First-principles data

1. 4H-silicon carbide, magnesium substitutional on silicon next to a nitrogen substitutional on carbon, 4H polytype, charge 0, spin 1/2, on the hexagonal site of C and the quasi-cubic site of Si, about C1 symmetry, nucleus: C with 3 Si at 1.82 to 1.83 Å and 1 Mg at 2.08 Å, 3.4 Å from the atom with the most spin: r2SCAN on HSE06 geometries N↑ − N↓ in the atom's Voronoi cell 0.049 electrons
2. baddeleyite-type hafnium oxide, magnesium substitutional on hafnium next to a tungsten substitutional on hafnium, charge -1, spin 1/2, about C1 symmetry, nucleus: Hf with 7 O at 2.04 to 2.23 Å, 3.42 Å from the atom with the most spin: HSE06 N↑ − N↓ in the atom's Voronoi cell 0.004 electrons, l = 0 projected spin population in the atom's PAW sphere 0.001 electrons, Nd↑ − Nd↓ in the atom's PAW sphere 0.003 electrons